Calculated properties

BEEF-vdW predicts that Hg substituting for In (16-fold site) in Cu7In6 [R-3m] (1 in 24) (remark: doubtful: it includes the strain energy of another functional's geometry) has a substitution energy E_sub of 0.4 eV.
r2SCAN+rVV10 predicts that O substituting for N in KTaN2 [I-42d] (1 in 16) has a substitution energy E_sub of -1.1 eV.
HSE06 predicts that Cu substituting for Mg in MgZnSiO4 [Pmc2_1] (1/4 substitution) (remark: doubtful: it includes the strain energy of another functional's geometry) has a substitution energy E_sub of 4.6 eV.
PET-OMAD-S+D3(BJ) (machine-learned potential) gives Cl substituting for Te in Cu2CdSiS2Te2 [C2] (1 in 8) a substitution energy E_sub of -0.2 eV.
OFR2 predicts that Al substituting for Pt in PtCoO2 delafossite (1/7 substitution) (remark: doubtful: it includes the strain energy of another functional's geometry) has a substitution energy E_sub of -2.7 eV.
HSE06 predicts that Fe substituting for Ir (4-fold site) in Hf3Ir5B2 [P4/mbm] (1 in 20) (remark: doubtful) has a substitution energy E_sub of 1.6 eV.
r2SCAN predicts that Na substituting for K in K2HfH6 [P-62m] (1 in 12) has a substitution energy E_sub of 0.3 eV.
PET-MAD-S 1.6 (machine-learned potential) gives Ta substituting for Zr (next to 1 B and 5 N) in Zr5BN4 [I4/m] (1 in 15) a substitution energy E_sub of 1.5 eV.
r2SCAN gives Hf substituting for Zr (14-fold site) in Zr3Sb4 [I4/mmm] (1/15 substitution) a substitution energy E_sub of 0.6 eV.
r2SCAN+SOC gives Al substituting for Ge in La4GeTe3 [Cmmm] (1/4 substitution) (remark: doubtful: it includes the strain energy of another functional's geometry) a substitution energy E_sub of 2.0 eV.
rVV10 predicts that Pb substituting for Ti in Ti2WMoSe8 [Imm2] (1/4 substitution) has a substitution energy E_sub of 4.2 eV.
HSE06 gives S substituting for As in ordered InP0.75As0.25 [Pmm2] (1/4 substitution) a substitution energy E_sub of 0.5 eV.